Simulation summary

crystal	space group	case	functional	DOS within ~0.2 eV of EF [states/eV per atom]
Ru3Hf5	#123	on the lattice of Ti5Ru3	WC	0.554
Mn2B2Si	#65	-	DFT-PBEsol	0.527